## amorphous Al2O3 with 7.2 OH/nm², reaction C3H9OSi* + H* → C3H10OSi at a full inhibitor layer of (diethylamino)trimethylsilane (bound by SiMe3(NEt2) + H* → SiC3H9* + C4H11N; 2.7 per nm²), A = 1.11 nm² per cell
HSE06-D3(BJ)//r²SCAN+rVV10 results
remark: r2SCAN+rVV10 missed its lab check on layers' densities and losses; one patch of a glass that a learned potential made; the slab has a lower form
activation barrier: 0.49 eV
reaction energy (to the adsorbed products): 0.35 eV
reaction energy (to the separated products): 1.53 eV
desorption energy of the gaseous product: 1.18 eV